First-principles data

crystal	space group	system	functional	remark	result
Y4AgAl3	P4/mmm	-	OFR2	-	density of states within about 0.2 eV of the Fermi level 0.596 states/eV per atom
V2MoB4	Immm	-	HSE12s	-	density of states within about 0.2 eV of the Fermi level 0.305 states/eV per atom
La2Ni2Zn	Immm	(100) surface, 4.3 Å film	HSE06 hybrid DFT	-	density of states within about 0.2 eV of the Fermi level 0.983 states/eV per atom
(100) Hf₂IrSi₂ surface	Immm	7.5 Å thick	HSE06 hybrid DFT	-	density of states within about 0.2 eV of the Fermi level 0.525 states/eV per atom
NbMoS₂Se₂	Cm	isolated sheet, 2-layer	rVV10	-	density of states within about 0.2 eV of the Fermi level 0.620 states/eV per atom
(110) Hf₂FeIn surface	P4/mmm	8.6 Å thick	DFT (PBEsol)	-	density of states within about 0.2 eV of the Fermi level 0.864 states/eV per atom
LaCoIrGe2	I-4m2	(100) surface, 6.1 Å film	r2SCAN+rVV10	-	density of states within about 0.2 eV of the Fermi level 0.568 states/eV per atom
(100) Ir₃Cu₄Al₃ surface	P2/m	22.5 Å thick	vdW-DF-C09	doubtful: the cells may differ in a second way, such as a distortion that only some of them made, so their differences needn't come from the stated change	density of states within about 0.2 eV of the Fermi level 0.450 states/eV per atom
TiTaMo4	Cmmm	-	DFT (PBEsol)	-	density of states within about 0.2 eV of the Fermi level 0.574 states/eV per atom
(110) TaCoAl₂ surface	P4/mmm	6.0 Å thick	r2SCAN meta-GGA	-	density of states within about 0.2 eV of the Fermi level 0.401 states/eV per atom; largest spin moment on one atom 1.354 μB
Zr₃Se	-	(110)-oriented film, ~8 Å thick, outermost Zr replaced by Hf	DFT (PBEsol)	-	density of states within about 0.2 eV of the Fermi level 1.198 states/eV per atom
(010) Cu₂InSeS₂ surface	Cc	11.6 Å thick	DFT-LDA	-	density of states within about 0.2 eV of the Fermi level 0.588 states/eV per atom
LaIr2In2	I4/mmm	(100) surface, 4.3 Å film	r2SCAN+SOC	-	density of states within about 0.2 eV of the Fermi level 0.552 states/eV per atom
(11-20) Hf₄C₂AsSe surface	P-6m2	8.5 Å thick	HSEsol	-	density of states within about 0.2 eV of the Fermi level 0.347 states/eV per atom
(110) Co₂Ni surface	I4/mmm	3.4 Å thick	DFT (PBEsol)	-	density of states within about 0.2 eV of the Fermi level 1.386 states/eV per atom; spin polarisation near the Fermi level -74.40 %; largest spin moment on one atom 1.854 μB
ordered Ta₀.₅Nb₀.₅Mo	Cmm2	-	r2SCAN meta-GGA	-	density of states within about 0.2 eV of the Fermi level 0.677 states/eV per atom; mean Fermi velocity 5.963 10⁵ m/s
Hf₅Bi₄	I4/m	-	r2SCAN meta-GGA	-	density of states within about 0.2 eV of the Fermi level 0.942 states/eV per atom
(001) ScPdIn₂ surface	Cmcm	10.9 Å thick	DFT-LDA	-	density of states within about 0.2 eV of the Fermi level 0.627 states/eV per atom
(11-20) ScZrSnC surface	P-6m2	6.7 Å thick	HSE06 hybrid DFT	-	density of states within about 0.2 eV of the Fermi level 0.413 states/eV per atom
VWGeSi3	P4mm	(110) surface, 6.8 Å film	DFT (PBEsol)	-	density of states within about 0.2 eV of the Fermi level 0.889 states/eV per atom
MoIr₅Al₄	P4/mmm	-	BEEF-vdW	-	density of states within about 0.2 eV of the Fermi level 0.343 states/eV per atom
SrLaZn₂Si₂	-	(11-20)-oriented film, around 8 Å in thickness, indices relative to the ordered structure's axes, outermost La exchanged for Ce	r2SCAN meta-GGA	doubtful: the cells may be in different spin or electronic states, so their differences needn't come from the stated change	density of states within about 0.2 eV of the Fermi level 0.526 states/eV per atom
(010) TaNbMnB₄ surface	Imm2	6.4 Å thick	r2SCAN meta-GGA	-	density of states within about 0.2 eV of the Fermi level 0.409 states/eV per atom; spin polarisation near the Fermi level 10.14 %; largest spin moment on one atom 3.785 μB
(100) CaAu₂Al surface	Pnma	11.2 Å thick	HSE06 hybrid DFT	-	density of states within about 0.2 eV of the Fermi level 0.394 states/eV per atom
TaRuRhGe	I-4m2	-	DFT (PBEsol)	-	density of states within about 0.2 eV of the Fermi level 0.343 states/eV per atom; mean Fermi velocity 3.348 10⁵ m/s; shear modulus (Hill average) 54.64 GPa; Young's modulus (Hill average) 153.1 GPa; elastic constant C11 291.5 GPa; elastic constant C12 268.1 GPa
(10-10) Sc₃CuZn₃Si₂ surface	P-62m	11.1 Å thick	r2SCAN meta-GGA	-	density of states within about 0.2 eV of the Fermi level 0.486 states/eV per atom
Ru₃Co₂Ni₂	Cm	-	BEEF-vdW	-	density of states within about 0.2 eV of the Fermi level 1.347 states/eV per atom; spin polarisation near the Fermi level -13.05 %; largest spin moment on one atom 1.093 μB
Y3C	R-3m	(11-20) surface, 7.1 Å film	optB88-vdW	-	density of states within about 0.2 eV of the Fermi level 0.965 states/eV per atom
(10-10) ordered Zr₀.₅Ti₀.₅N surface	P-3m1	6.3 Å thick	HSE06 hybrid DFT	doubtful	density of states within about 0.2 eV of the Fermi level 0.291 states/eV per atom
Nb₆Mo	C2/m	-	HSE06 hybrid DFT	-	density of states within about 0.2 eV of the Fermi level 1.028 states/eV per atom
(100) NiHfAs₂ surface	P4/nmm	9.5 Å thick	r2SCAN+rVV10	-	density of states within about 0.2 eV of the Fermi level 0.651 states/eV per atom
(101) Y₃Ru₂Zn surface	P4/mmm	12.9 Å thick	WC	-	density of states within about 0.2 eV of the Fermi level 0.653 states/eV per atom